First-principles data

At the hybrid DFT (HSE06) level, Si on Al's site next to Ti on Al's site in wurtzite AlN (P63mc) (charge -1, spin 3/2, about C1 symmetry, nucleus: Al with 4 N at 1.82 to 1.91 Å, 3.32 Å from the atom with the most spin) (remark: the isotropic part lacks core polarization) shows a smallest-magnitude principal value of the ²⁷Al hyperfine tensor of 8.67 MHz, an aluminum-27 A-tensor principal value ranked second by magnitude of 8.80 MHz and a largest-magnitude principal value of the ²⁷Al hyperfine tensor of 10.0 MHz. According to optB88-vdW//rev-vdW-DF2, AlCl on RuAl(110) with mixed Al/Ru termination (surface cell area 1.01 nm²) (remark: not checked against measurements) has a mean adsorption energy (per adsorbate, negative for favorable adsorption) at a surface density of 1.0 nm⁻² of -2.95 eV, a mean adsorption energy (per adsorbate, negative for favorable adsorption) at a surface density of 7.9 nm⁻² of -3.36 eV, a mean adsorption energy (per adsorbate, negative for favorable adsorption) at a surface density of 8.9 nm⁻² of -3.23 eV, a mean adsorption energy (per adsorbate, negative for favorable adsorption) at a surface density of 9.9 nm⁻² of -3.10 eV, a mean adsorption energy (per adsorbate, negative for favorable adsorption) at a surface density of 10.9 nm⁻² of -2.83 eV and a mean adsorption energy (per adsorbate, negative for favorable adsorption) at a surface density of 11.8 nm⁻² of -2.59 eV. At the DFT (r2SCAN) level, ZrN (Fm-3m) (in biaxial tension in (100), equal strains in the plane, free along its normal) (remark: past the first instability in r2SCAN) shows an elastic strain energy per atom under a biaxial strain of 10% of 319.0 meV atom⁻¹, an elastic strain energy per atom under a biaxial strain of 12% of 427.9 meV atom⁻¹, an elastic strain energy per atom under a biaxial strain of 14% of 541.5 meV atom⁻¹, an elastic strain energy per atom under a biaxial strain of 16% of 656.5 meV atom⁻¹, an elastic strain energy per atom under a biaxial strain of 18% of 771.9 meV atom⁻¹ and an elastic strain energy per atom under a biaxial strain of 20% of 885.9 meV atom⁻¹. According to hybrid DFT (HSE06), a Ge dangling bond (backed by two Si and one Ge) with B in place of the Ge near the interface of SiO2 on relaxed Si0.25Ge0.75(001) (in the Si₀.₂₅Ge₀.₇₅, 1.4 Å away from interface 1) (remark: one site in one model) has a net spin magnetic moment in charge state 0 of 0.00 μB, a distance from the B atom to its nearest bonded neighbor, Si, in the 0 charge state of 2.024 Å and a partial charge of the boron atom from intrinsic atomic orbitals, charge state 0 of -0.41 e. According to hybrid DFT (HSE06), F on O's site next to interstitial H in alpha-quartz SiO2 (P3221) (net spin 0 μB at charge +2 and 1 μB at charge +1, in a metastable form at charge +1) (remark: one charge is never the lowest (negative U); the pair isn't bound at some charges; such values missed their lab check) has a reorganization energy in charge state +2, from the optimized geometry of charge state +1 of 2.93 eV. At the r2SCAN+rVV10 level, the 180° DW on (010) in o-HfO₂ (Pca21) (Pbca-like wall, tetragonal pattern reversed, no shift of polar layers, Δa/a = 0%, Δb/b = -3%) (remark: not checked against measurements) shows a calculated band gap E_g (of a single domain, on the supercell's k-mesh) of 4.9 eV and a calculated band gap E_g (with the walls, on the supercell's k-mesh) of 4.9 eV. At the r2SCAN+rVV10 level, the band of the antisymmetric N-H stretch of NH2 bonded to Si (the higher in wavenumber of 2 such; one mode per cell) at the reacting site before the step N-H* + SiMe3(NMe2) → N-SiMe3* + HNMe2 on amorphous Si₃N₄ at surface coverages of 4.3 nm⁻² for NH₂ and 4.3 nm⁻² for NH (cell area 1.2 nm²) (remark: one small patch, and a learned potential made the glass) shows an average interatomic distance in the bonds that stretch of 1.011 Å and a longitudinal Cartesian force constant between the bonded atoms of 41.9 eV/Å². According to rev-vdW-DF2, CHC(C)CHO on the (100) surface of iridium has a Bader net charge Q_ads of -0.53 e, a ΔΦ upon adsorption (1 adsorbate per 1.19 nm²) of 0.13 eV and a highest-frequency harmonic mode of the adsorbate of 3048 cm-1. According to HSE06 on r2SCAN geometries, an In atom (bonded to 5 O at 2.05 to 2.28 Å) in amorphous mixed oxide of indium, gallium and zinc in the atomic proportions 2:1:3 (no defects, quench #4) (remark: such values missed their lab check, which had only other elements; a learned potential made the glass) has a ¹¹⁵In quadrupolar coupling constant C_Q of -258 MHz. According to DLPNO-CCSD(T)/CBS//B3LYP-D4 plus ωB97M-V/SMD solvation, the Al-P hydrolysis step in acidic wet etching of AlP (modeled by the Al(OH)₂(H₂O)-PH₂ cluster) with aqueous H₃O⁺ (hydrolysis in 1 M etchant with 3 extra explicit solvent waters) (remark: this method missed its lab check; includes the metal's uptake of water; the metal may hold too few waters) has a ΔG of the reactant complex vs. separated reactants (25 °C) of -4.5 kJ mol⁻¹, a Gibbs free energy of TS1 relative to the separated reactants (2 H transfers) at 25 °C of 35.9 kJ mol⁻¹, a Gibbs free energy of the intermediate (bond intact, no new ligand other than water on the metal) relative to the separated reactants at 25 °C of -57.8 kJ mol⁻¹ and a Gibbs energy ΔG of the post-reactive complex relative to the reactants at infinite separation (25 °C) of -82.5 kJ mol⁻¹. At the ωB97M-V//r2SCAN+rVV10 level, the reaction In* + NMe3(g) → In(NMe3)* at a top In atom (originally bonded to 6 F) on InF3(01-12) (1.17 nm² cell) (remark: not checked against measurements; a state may be metastable) shows a ΔE of ligand uptake of -1.20 eV. At the ωB97M-V//r2SCAN+rVV10 level, the reaction H(g) + F* → HF(g) (abstraction by a radical) at a surface Si atom on otherwise H-covered 2×1 surface of 3C-SiC(001) (H on an adjacent Si, 1.52 nm² surface cell) (remark: not checked against measurements) shows a reaction energy with both reactants and products at infinite separation of 0.43 eV. According to hybrid DFT (HSE06), a substitutional Y impurity at the Ti site in rutile (TiO₂) (charge 0, spin 1/2, about C1 symmetry, nucleus: Ti with 6 O at 1.83 to 2.11 Å, 2.11 Å from the atom with the most spin) has an A_iso(⁴⁷Ti) of 3.07 MHz, a ⁴⁷Ti anisotropic hyperfine coupling b (A∥ = a + 2b) of -0.20 MHz, an atomic spin population (Voronoi partitioning) of -0.019 electrons, a s contribution to the site's PAW-sphere spin magnetisation of -0.001 electrons, a N_p↑ − N_p↓ in the atom's PAW sphere of -0.003 electrons and a d-projected spin magnetization within the atom's PAW sphere of -0.017 electrons. At the RPBE//rev-vdW-DF2 level, the reaction SiH3OCH(CH2N(CH3)2)(CH3)* → SiH2OCH(CH2N(CH3)2)(CH3)* + H* on Ni(111) (remark: not checked against measurements) shows a reaction energy at infinite separation of the adsorbed species of -1.19 eV. At the r2SCAN+rVV10 level, PH3 adsorbed on bare Ag(111) (coverage 0.87 per nm², intact) shows a surface deformation energy of 0.02 eV, a deformation energy of the adsorbate of 0.03 eV, an interaction energy between the distorted adsorbate and distorted surface of -0.66 eV, an E_c^nl contribution to E_ads of -0.21 eV, a change in zero-point vibrational energy on adsorption of 0.05 eV and a largest harmonic wavenumber of the adsorbed species of 2424 cm-1. At the r2SCAN+rVV10//rev-vdW-DF2 level, O adatom on Al-terminated Ni₂Al₃(10-11) (remark: the same calculation in rev-vdW-DF2 missed its lab check) shows a ΔE_form (ref. H₂O(g) and H₂(g)) of -2.28 eV. At the transition-state theory with Eckart tunneling on ωB97M-V//ωB97X-D3(BJ) level, the vapor-phase protonolysis of Mo(N(CH₃)₂)4 with N₂H₄, yielding Mo(N(CH₃)₂)3(NH₂NH) + HN(CH₃)₂ (remark: this method missed its lab check on rates) shows a log10 of the bimolecular rate constant in cm³/(molecule·s) at 100 °C (high-pressure limit) of -21.1, a log10 of the bimolecular rate constant in cm³/(molecule·s) at 200 °C (high-pressure limit) of -19.8, a log10 of the bimolecular rate constant in cm³/(molecule·s) at 300 °C (high-pressure limit) of -18.9 and a log10 of the bimolecular rate constant in cm³/(molecule·s) at 400 °C (high-pressure limit) of -18.1. According to r2SCAN on r2SCAN+rVV10 geometries, the reaction Si-O + H2 → Si-H + H-O of one molecule with one Si-O bond in a-SiOₓ (x = 1.75, Si₄₀O₇₀ model) (scission of a representative 1.61 Å bond, with 4 O around the attacked silicon and 2 Si subtending 123° at the leaving oxygen) (remark: the same calculation in r2SCAN+rVV10 missed its lab check on reaction energies; the glass is a bond-switching model) has an energy of reaction from the separated gas molecule and glass, negative when energetically favored of 2.06 eV. At the rev-vdW-DF2 level, a bilayer of GaSe-type Ga2SSe (Se-Ga-Ga-S from the bottom) on GaSe-type Ga2SSe (S-Ga-Ga-Se from the bottom) midway between AbbA BaaB and AbbA CbbC stacking (sites lettered from the bottom, anions in capitals) (remark: not checked against measurements; sensitive to the choice of valence shells) shows an energy relative to AbbA BaaB stacking of 13.35 meV per unit cell and a van der Waals gap (distance between facing atomic planes) of 3.358 Å. According to PBE0-D4//rev-vdW-DF2, solid Pd(C12H28NP2Te2)2 (C12H28NP2Te2 has SMILES CC(C)P(=[Te])(N=P([Te-])(C(C)C)C(C)C)C(C)C) (molecular crystal, space group P-1, 1 formula unit per primitive cell) (remark: the same calculation in rev-vdW-DF2 missed its lab check on differences between like compounds; melting and decomposition are ignored; this method overstates metal-organics' vapor pressures, on average over tenfold; a very soft mode may overstate the entropy and pressure) has a log10(p_vap/Pa) at 25 °C of -15.2, a log10(p_vap/Pa) at 350 °C of 3.1, a log10(p_vap/Pa) at 400 °C of 4.3, a log10(p_vap/Pa) at 450 °C of 5.3 and a sublimation temperature at 1 Torr vapor pressure of 589 K. At the DFT (LDA) level, a bilayer of GaSe-type Ga2SSe (Se-Ga-Ga-S from the bottom) on ZrS2 in AbC BccB stacking (sites labeled bottom to top, uppercase for anions and lowercase for cations, strained to the same lattice parameter) (remark: not checked against measurements) shows an energy relative to AbC AbbA stacking of 22.93 meV per unit cell, a van der Waals gap (distance between facing atomic planes) of 3.026 Å, a ΔV (top vacuum − bottom vacuum) of -114.0 mV, a rigid-layer shear (C) mode frequency of 12.5 cm-1 and a LB mode frequency (rigid-layer approximation) of 34.1 cm-1. According to ωB97X-D3(BJ), the product complex of the vapor-phase ligand redistribution RuHCl(CO)₃ + AlH₃ → RuH₂(CO)₃ + AlH₂Cl (singlet state) has a r(Ru–Cl) of the scissile bond of 3.93 Å, a Mayer bond order for the ruthenium–chlorine bond that undergoes cleavage in the reaction of 0.00, a r(Al–H) of the scissile bond of 1.85 Å, a Mayer bond order for the aluminum–hydrogen bond that undergoes cleavage in the reaction of 0.35, a Ru-H internuclear distance for the bond formed in going from reactants to products of 1.70 Å and a MBO(Ru–H) for the bond formed during the reaction of 0.54. At the transition-state theory with Eckart tunneling on PBE0-D3(BJ)//ωB97X-D3(BJ) level, the gas-phase protolysis Ru(dmpd)2 + CH3OH → Ru(CH3O)(dmpd) + Hdmpd (Hdmpd: 2,4-dimethyl-1,3-pentadiene, dmpd: 2,4-dimethylpentadienyl) (remark: the same calculation in ωB97M-V missed its lab check on rates) shows a log10 of the bimolecular rate constant in cm³/(molecule·s) at 100 °C (high-pressure limit) of -24.9, a log10 of the bimolecular rate constant in cm³/(molecule·s) at 200 °C (high-pressure limit) of -21.7, a log10 of the bimolecular rate constant in cm³/(molecule·s) at 300 °C (high-pressure limit) of -20.4 and a log10 of the bimolecular rate constant in cm³/(molecule·s) at 400 °C (high-pressure limit) of -19.5. At the harmonic transition-state theory on optB88-vdW//rev-vdW-DF2 level, the elementary step Si₂Cl₆* → SiCl₂SiCl₃* + Cl* on the P-precovered (10.2 per nm²) Si-terminated IrSi(011) surface, axes b < a < c (surface cell area 1.57 nm²) (remark: the same calculation in rev-vdW-DF2 missed its lab check on clean surfaces' barriers; the surface itself rearranges; the layer rearranges into a higher form than its reference, and a lower one may exist; an adsorbed state may be short-lived; the saddle has no imaginary mode on a rigid slab; DFT didn't follow the whole path) shows a 300 °C reverse rate constant per site at unit coverages, log10(k/s⁻¹) of 8.8. According to DFT (LDA), polar orthorhombic (Pca21) ZrO2 with Zn on 3.12% of the cation sites and compensating vacancies on 1.56% of the O sites ((001) film at +2% biaxial strain, one quasi-random Zr31ZnO63 cell) (remark: not checked against measurements) has an a of 5.310 Å, a lattice parameter b of 5.114 Å and a c-axis lattice constant of 4.978 Å. According to HSE06 on r2SCAN geometries, Se-substituted SnO₂ (P42/mnm, Sn-site dopant fraction x = 4.17%, N_Se = 1.1×10²¹ cm⁻³) (periodically repeated neutral dopants, lattice constants fixed at the undoped r2SCAN values, no SOC) (remark: not checked against measurements) has a calculated forbidden energy gap of the dopant-free host of 2.828 eV and a calculated bandgap from the top of the filled bands to the bottom of the empty bands in the doped cell, on the sampled k-mesh of 2.299 eV. At the ωB97M-V//r2SCAN+rVV10 level, the ligand transfer F* + Ga(CH3)3 → CH3* + GaF(CH3)2, which hands CH3 to a top Al atom (originally bonded to 4 F and 2 O) on glassy AlOF (1.39 nm² surface cell) (remark: not checked against measurements; one site of one small amorphous model; the ligand ends on another atom; the starting site has a lower form) shows an energy of the separated products relative to the separated reactants of 0.89 eV and a desorption energy of the gaseous reaction product of 1.10 eV. According to DD-PBE0 + transition-state theory with r2SCAN prefactors, an O vacancy in amorphous In-Y oxide (In:Y = 5:1) (mean over sites) (remark: a learned potential made the glass; not checked against measurements) has a base-10 logarithm of the transition-state-theory rate (per second) for the lowest-barrier vacancy hop, q = +2, 100 °C of 4.0, a base-10 logarithm of the transition-state-theory rate (per second) for the lowest-barrier vacancy hop, q = +2, 250 °C of 6.6 and a base-10 logarithm of the transition-state-theory rate (per second) for the lowest-barrier vacancy hop, q = +2, 400 °C of 8.0. At the HISS level, H interstitial in amorphous In-Al-O (In:Al = 2:1) (averaged over sites) (remark: a learned potential made the glass; not checked against measurements; some of its traps are shallow in r2SCAN, and may ionise in a larger cell) shows a ΔE(hydride → OH beside 2 trapped e⁻, q = -1) of -0.29 eV. According to hybrid DFT (HSE06), Bi on Ge's site next to a vacancy of Ge in diamond-cubic Ge (Fd-3m) (at the measured lattice, charge -2, spin 1/2, about Cs symmetry, nucleus: Ge with 3 Ge at 2.44 to 2.45 Å and 1 Bi at 2.73 Å, 4.62 Å from the atom with the most spin, mean of 2 alike) (remark: probably depends on the cell's size; sensitive to the k-mesh) has an atomic spin population (Voronoi partitioning) of 0.022 electrons, a s contribution to the site's PAW-sphere spin magnetisation of 0.001 electrons and a N_p↑ − N_p↓ in the atom's PAW sphere of 0.013 electrons. According to r2SCAN with HSE06 band edges, W in an interstitial position in rutile MgF₂ (P4₂/mnm) (dopant-favourable growth limit, μ_W − μ_W(elemental) = 0 eV) (remark: a lower state may be missing; an unsure finite-size correction; not checked against measurements) has a charge-state +6 formation energy (E_F at the VB maximum) of -10.69 eV, a charge-state +5 formation energy (E_F at the VB maximum) of -10.84 eV, a charge-state +4 formation energy (E_F at the VB maximum) of -9.53 eV, a charge-state +3 formation energy (E_F at the VB maximum) of -7.22 eV, a charge-state +2 formation energy (E_F at the VB maximum) of -1.40 eV and an E_form (E_F at midgap) of 6.98 eV. At the LDA on r2SCAN+rVV10 geometries level, Si substituting for Hf at the 180° domain wall on (010) in ferroelectric orthorhombic (Pca2_1) Hf₀.₅Zr₀.₅O₂ (tetragonal pattern not reversed, polar layers in register, cations ordered plane by plane alternating along c, biaxially strained -2% across the polar axis, charge 0, defect at (0, 0, 0) of the non-polar parent's unit cell, 53 Å² of wall per defect, wall moves with O kept in its cation tetrahedron) (remark: not checked against measurements; the wall slides freely from some places; may be far too low, as this method favours a form midway through the step) shows an E_a for the wall step through the defect, easier direction of 0.101 eV and an E_a for the wall step through the defect, harder direction of 0.364 eV.